Computed values

r2SCAN run on EuSnNAs [P3m1] (remark: doubtful: it includes the strain energy of another functional's geometry) finished: enthalpy of formation = -0.07 eV per atom
WC run on In4Ga3As7 [R3m], R3m ordering, 14% unlike pairs (remark: doubtful: it includes the strain energy of another functional's geometry) finished: enthalpy of formation = -0.24 eV per atom
PET-OMat-S (machine-learned potential) run on Ni2B [I4/mcm] finished: enthalpy of formation = -0.28 eV per atom; vs expt.: formation enthalpy -63.8 kJ/mol, or -0.22 eV/atom (tetragonal, 298 K)
r2SCAN run on SnPbTe2 [R-3m] (remark: doubtful: it includes the strain energy of another functional's geometry) finished: enthalpy of formation = -0.38 eV per atom
PBE run on Zn6PAs3 [R-3m] finished: enthalpy of formation = 0.02 eV per atom
PBE+U run on P2V2O7 [P21/c] finished: enthalpy of formation = -2.60 eV per atom
PBE run on Zr3GeO8 [Pmmm] finished: enthalpy of formation = -2.89 eV per atom
LAK run on MnFe3Pt2Pd2 [Pmmm] (remark: doubtful: it includes the strain energy of another functional's geometry) finished: enthalpy of formation = -0.19 eV per atom
PBE run on PrFe9Si4 [I4/mcm] finished: enthalpy of formation = -0.38 eV per atom
r2SCAN run on CuGaSi [P4/nmm] (remark: doubtful: it includes the strain energy of another functional's geometry) finished: enthalpy of formation = 0.11 eV per atom
PBEsol run on VMoGe4 [Pmc21] finished: enthalpy of formation = -0.22 eV per atom
r2SCAN run on LiPdGaCl6 [P-31c] finished: enthalpy of formation = -1.10 eV per atom